Simulation summary

Crystal & Theory & Remark & Standard deviation over sites of the lowest single-hop barrier (charge 0, the O-O bond passes to another pair of O) [eV] \\
\hline
interstitial O in non-crystalline InGaZnO4 & HISS & a learned potential made the glass; not checked against measurements; it may sooner change its charge at most sites; a lower hop is often missed & 0.24 \\